Computed values

Task: estimate the HSE06 result for the CsLiPbSe₂(010) surface (space group #12) (9.0 Å thick film).
Answer: E_surf 0.19 J/m²

Task: estimate the PBEsol result for Ca4MgTe5 (space group Immm).
Answer: incompressibility 42 GPa

Task: estimate the MACE-MPA-0 (machine-learned potential) result for the (100) surface of SrAuP (space group I41md) (10.7 Å film).
Answer: E_surf 0.82 J/m²

Q: What does r2SCAN+D3(BJ)-ATM+SOC give for the Ta₄NbMo₅(110) surface (space group #123) (9.0 Å thick film) (remark: doubtful)?
A: The average DOS within approximately ±0.2 eV of the Fermi level is 0.731 states/eV per atom.

Task: estimate the r2SCAN result for the KTlS(100) surface (space group #11) (22.2 Å thick film).
Answer: E_vac − E_CBM 1.57 eV

Task: estimate the r2SCAN+SOC result for a neutral palladium-on-lanthanum antisite (Pd_La) in La₂Ir₃PdAl₄ (space group #115) (40-atom supercell, referenced to the pure elements) (remark: doubtful: it includes the strain energy of another functional's geometry).
Answer: E_form 2.73 eV

Q: What does r2SCAN give for Zn2Lu2AlGaSe2Te6 (space group P1)?
A: The cell volume per atom is 32.5 Å3/atom.

Q: What does r2SCAN give for the B₅P₂AsSb₂(112̄0) surface (space group #160) (3.4 Å thick film)?
A: The average nearest-neighbour interatomic distance is 1.950 Å, the extent of the slab's atomic coordinates along the surface normal is 2.505 Å and the minimum interatomic distance is 1.830 Å.

Q: What does PBEsol give for Fe₂O₃ (space group #167) (remark: doubtful: the run may have ended in a false, metastable or unconverged electronic or spin state)?
A: The magnetic moment is 0.40 μB/atom.
Experimentally, Fe2O3 (R-3c) has a saturation moment per atom of 0.002 μB (α (hematite), in a saturating field, along perpendicular to [111], weak ferromagnetic moment of canted antiferromagnet).

Task: estimate the PET-MAD-S 1.6 (machine-learned potential) result for the (11-20) surface of SrCaAu2Zn2 (space group P-3m1) (4.5 Å film).
Answer: E_surf 0.79 J/m²

Task: estimate the r2SCAN result for a neutral zinc-site vacancy (V_Zn) in LaIrZn (space group #62) (24 atoms per supercell).
Answer: mean outward NN displacement Δr around the defect 0.140 Å and maximum atomic displacement in the host lattice 0.262 Å

Q: What does AM05 give for CsLiTeBr₆ (space group #149)?
A: The cell volume per atom is 40.1 Å3/atom.

Task: estimate the SCAN+rVV10 result for the Ag₅Al(112̄0) surface (space group #164) (8.7 Å thick film).
Answer: computed E_g 0.00 eV

Task: estimate the PET-OMat-S (machine-learned potential) result for Sc₄Ag₂InAl (space group #166).
Answer: Hill-averaged shear modulus G_H 31.65 GPa, isotropic Young's modulus in the Voigt–Reuss–Hill (VRH) scheme 83.20 GPa, single-crystal elastic constant C11 134.8 GPa, single-crystal elastic constant C12 51.57 GPa, single-crystal elastic constant C13 38.43 GPa and single-crystal elastic constant C33 146.0 GPa

Q: What does PBEsol give for ZrWN₂ (space group #174)?
A: The average DOS within approximately ±0.4 eV of the Fermi level is 0.166 states/eV per atom.

Task: estimate the r2SCAN result for Bi substituting for Hg (site 2 of 3) in Hg3Zn2Se5 (space group Cm) (1 in 9) (remark: doubtful).
Answer: substitutional energy 1.01 eV